DFT results

At the HSE06 level, Ca2HgI4 in R-3m (remark: doubtful: it includes the strain energy of another functional's geometry) shows an enthalpy of formation of -1.59 eV per atom. According to PBEsol+DMFT, Hf2MnO3 in P-62c has a largest local d moment surviving at long times in the paramagnet of 4.464 μB and a largest equal-time local magnetic moment of any d shell of 4.537 μB. According to rVV10, a sheet of TaSn2Se6 in C2/m (2 layers) (remark: doubtful: the cells may differ in a second way, such as a distortion that only some of them made, so their differences needn't come from the stated change) has an E_vac − E_F of 5.47 eV. According to TM, FrCuO2 (100) in Cmcm (13.7 Å film) has an IP of 3.45 eV. At the SCAN+rVV10 level, RbDyO2 in R-3m shows an average DOS within approximately ±0.4 eV of the Fermi level of 0.638 states/eV per atom, a spin polarization near the Fermi level of -100 % and a largest on-site spin moment of 4.852 μB. According to HSE06, a neutral As-on-P antisite (site 3 of 5) in In6P5As in Pm (24-atom cell, from the pure elements) (remark: doubtful: it includes the strain energy of another functional's geometry) has a formation energy E_f of -0.07 eV. According to r2SCAN, Pd3In (100) in Pmmn (9.2 Å film) has a γ_surf of 1.30 J m-2. According to HSE06, IrAl3 (100) in P42/mnm (16.3 Å film) (remark: doubtful: it includes the strain energy of another functional's geometry) has a γ_surf of 2.08 J m-2. According to PET-OMAD-S (machine-learned potential), a neutral H interstitial in Ba2SnBi2 in P4/mbm (30-atom cell, from the pure elements) has a formation energy E_f of 0.24 eV. According to PBEsol, Rh2Co5Ni (11-20) in R3m (6.4 Å film) has an average DOS within approximately ±0.2 eV of the Fermi level of 1.284 states/eV per atom, a spin polarization near the Fermi level of -49.15 % and a largest on-site spin moment of 1.973 μB. At the vdW-DF-C09 level, strontium replacing hafnium (Sr_Hf) in 1T-HfTe2 (1 in 9) (remark: doubtful: it includes the strain energy of another functional's geometry) shows an energy of substitution of 0.07 eV. According to rVV10, half-Heusler ZrNiGe (110) (4.1 Å film) has an IP of 4.15 eV. At the TASK level, a neutral In vacancy (site 1 of 2) in In2GaAl4P7 in Cm (28-atom cell) (remark: doubtful: the moment doesn't fit the electron count, so bands are partly filled on this k-mesh) shows a total spin moment m_s of the cell of 2.185 μB and a largest on-site spin moment of 0.345 μB. According to PBEsol, Ca3N2 in R-3c has an enthalpy of formation of -0.87 eV per atom. When Ca3N2 (Ia-3) is measured, the formation enthalpy is -431 kJ/mol, or -0.8934 eV/atom (single crystal, 298 K). According to LDA, ScCo4Sb2 (100) in P42/mnm (10.9 Å film) (remark: doubtful: it includes the strain energy of another functional's geometry) has a γ_surf of 1.76 J m-2. According to rVV10, a sheet of InGaS2Se in Cmc21 (1 layer) has an electron affinity χ of 4.96 eV.